First-principles data

Crystal & Space group & System & Functional & Remark & Result \\
\hline
GaN(0001) carrying 0.75 F per outermost Ga atom, with 1.9 N/nm² each replaced by 3 F & - & reaction N(surface) + 3/2 F2(g) → 3 F(surface) + 1/2 N2(g), 1.05 nm² cell & r2SCAN+rVV10 & not checked against measurements; the polar slab has an unscreened field & average reaction energy from zero to this coverage -10.48 eV \\
ZrSiO4 & I41/amd & Y on Zr's site next to a vacancy of O, charge 0, spin 1/2, about Cs symmetry, nucleus: O with 1 Si at 1.61 Å and 2 Zr at 2.15 to 2.30 Å, 1.61 Å from the atom with the most spin, mean of 2 alike & HSE06 & this charge is never the stable one & a_iso(¹⁷O) -31.2 MHz; anisotropic ¹⁷O hyperfine coupling constant b (A∥ = a + 2b) -9.57 MHz; ¹⁷O quadrupole coupling constant -3.04 MHz; η 0.68; Voronoi atomic spin population ρ 0.056 electrons; l = 0 projected spin population in the atom's PAW sphere 0.004 electrons \\
the transition state in the aqueous cleavage of the Cd-Se bond of Cd(OH)(H2O)2-SeH (a cluster model of CdSe) by acid hydrolysis with H3O⁺ & - & 3 further explicit waters, etchant at 1 mol/L, hydrolysis; at this point: 2 Cd-O bonds form and Cd-Se breaks & ωB97M-V/SMD//B3LYP-D4 & a structure keeps a stray imaginary mode & Wiberg bond order (WBO) of the cadmium–selenium bond to the leaving group 0.07; IAO-derived charge of the cadmium center 1.57 e; IAO charge q(Se) of the leaving atom -0.82 e \\
Si(001)-(2×1) slab with the remaining surface sites passivated by hydrogen & - & band of the symmetric Ge-Si stretch of Si bonded to two Cl and two Ge (mixed with the symmetric Si-Cl stretch of Cl bonded to Si; one mode per cell) at the reacting site after the step SiCl2(g) → SiCl2* (at the two atoms of one dimer (bare Ge and bare Ge)), 2.4 nm² cell & r2SCAN+rVV10 & not checked against measurements; the product may have lower forms; less sure, as it couples to atoms that were held & integrated IR absorption intensity per cell, polarised along the surface normal 2.0 km/mol \\
AlCl3 + NiCl2 → AlCl4 + NiCl reaction with all species adsorbed on Al-terminated NiAl(100) & - & - & r2SCAN+rVV10//rev-vdW-DF2 & the same calculation in rev-vdW-DF2 missed its lab check; close to its periodic image, so may depend on the cell's size & energy barrier measured from the isolated adsorbed reactants 0.85 eV \\
In adatom on single-layer 1T-ZrS2 & - & - & PBEsol & the same calculation in r2SCAN+rVV10 missed its lab check on barriers & surface migration energy by the hopping mechanism, easiest direction 0.144 eV \\
gaseous B(SiH3)2 & - & name: bis(silyl)boron & binary-encounter-Bethe (BEB) theory on G0W0 levels//ωB97X-D3(BJ) & not checked against measurements & E(σ_max) for electron-impact ionization 58 eV \\
bixbyite indium sesquioxide & Ia-3 & Mg–vacancy defect pair (Mg_In–V_O), on the In site with 6 O neighbours at a mean 2.19 Å, net spin 1 μB at charge +2 and 0 μB at charge +1, in a metastable form at charge +1 & HISS + one-dimensional multiphonon theory with HSE06 coupling & other routes probably dominate; such values missed their lab check badly, and real capture can be far faster & direct multiphonon-emission cross section for conduction-band electron capture at room temperature, q = +2 1.2e-17 cm² \\
La2Si2O7 in the amorphous state & - & reaction Si-O + H2 → Si-H + H-O of one molecule with one Si-O bond, at one 1.64 Å bond picked for a low product, with the attacked Si bonded to 4 O, and the leaving O to 1 Si and 2 La at angles of 96° and 108° to the bond & r2SCAN+rVV10 & this method missed its lab check on reaction energies; a learned potential made the glass; other bonds change too; the search is unsure in glasses with a metal & reaction free energy ΔG (T = 25 °C, p = 1 bar for each gas) 0.88 eV; reaction free energy ΔG (T = 400 °C, p = 1 bar for each gas) 1.33 eV; reaction free energy ΔG (T = 900 °C, p = 1 bar for each gas) 1.93 eV \\
ligand exchange reaction [Sn(H2O)5]²⁺ + C2H8N2 → [Sn(C2H9N2)(OH)(H2O)3]²⁺ + H2O in water & - & ligand, in any protonation state: ethylenediamine & ωB97M-V/SMD//B3LYP-D4 with no outer waters & this method missed its lab check; the method's mean absolute error on like measurements is 9.3 log units & log stability constant (log₁₀ K) at 25 °C 11.2; standard Gibbs free energy change for the reaction at 25 °C -63.7 kJ mol⁻¹ \\
a Si vacancy near the interface of SiO2 on 4H-SiC(1-100) & - & 1.1 Å into the 4H-SiC from interface 2, at a site bonded to 3 C + 1 O & HSE06 & one site in one model; a metastable level; the defect moves or rebonds away from this site; includes a wider rearrangement of the stack; its rebonding leaves an atom further out short of a bond; a broken-symmetry spin state; this method missed its lab check & (0/-1) charge transition level above the VBM of 4H-SiC 2.54 eV; thermodynamic charge-transition level ε(0/-1) below the conduction-band minimum of 4H-SiC 0.60 eV; Et − Ev (0/-1), a-SiO2 5.04 eV; thermodynamic transition level (0/-1), energy below the conduction band minimum of amorphous SiO2 2.44 eV \\
AlHI2 adsorbed on Al-terminated Ni2Al3(10-11) & - & - & RPBE//rev-vdW-DF2 & the same calculation in rev-vdW-DF2 missed its lab check & adsorption energy E_ads (negative = bound) -1.87 eV; E_form (ref. Al(s), HI(g), H2(g)) -3.32 eV \\
zirconium interstitial in amorphous Ti42Si8N50 & - & relaxed from the largest voids, mean over sites & r2SCAN & this method missed its lab check; a learned potential made the glass; other atoms move most in some hops; single hops understate the barrier to diffusion & migration barrier of the lowest-energy single hop, relative to its starting site 1.85 eV; E_sol(TS) of the lowest-barrier hop, ref. bulk Zr 0.23 eV \\
AlOF (amorphous) & - & ligand transfer F* + Zn(C2H5)2 → C2H5* + ZnF(C2H5), which hands C2H5 to a top Al atom (originally bonded to 4 F and 2 O), 1.39 nm² cell & rev-vdW-DF2//r2SCAN+rVV10 & not checked against measurements; one site of one small amorphous model; the starting site has a lower form & adsorption energy E_ads prior to reaction, with negative values for exothermic adsorption -0.51 eV; reaction energy before product desorption, relative to the separated reactants 0.29 eV; energy change of reaction at infinite separation of reactants and products, using the lowest-energy form of the surface found 1.06 eV \\
a-InGaZnO (In:Ga:Zn = 2:1:3) & - & In atom (bonded to 6 O at 2.09 to 2.39 Å), defect-free, quenched sample 5 & r2SCAN & such values missed their lab check, which had only other elements; a learned potential made the glass & ¹¹⁵In quadrupole coupling C_Q (eQV_zz/h) -184 MHz; quadrupole asymmetry parameter η 0.84 \\
a free-standing (112) film of 8 cation layers cut from tetragonal (P42/nmc) Hf0.5Zr0.5O2 & - & indexed on a 3.6 × 3.6 × 5.2 Å cell, Hf and Zr in alternate planes, with 3 × (O replaced by NH) on each face per 37 Å² cell & r2SCAN+rVV10 & not checked against measurements; it may have no barrier to the lower form; only metastable & E_surf (mean of both faces, relative to the crystal and free NH3 and H2O at 0 K) 3.09 J/m2; E_rel w.r.t. bulk monoclinic P21/c, NH3(g) and H2O(g) at 0 K 979.5 meV per cation; relative energy (vs. this slab's lowest-energy structure found) 10 meV per cation \\